Computed values

hexagonal Ca6Pd2Ge (calcium palladium germanide) in P-62m, hexagonal, (10-10) slab, 6.7 Å slab by optB88-vdW → mean density of states in a window of roughly ±0.2 eV centred on E_F 0.984 states/eV per atom
orthorhombic ZnSbI in Cmcm, orthorhombic, freestanding sheet, 2 monolayers by TASK → valence band maximum below the vacuum level 4.94 eV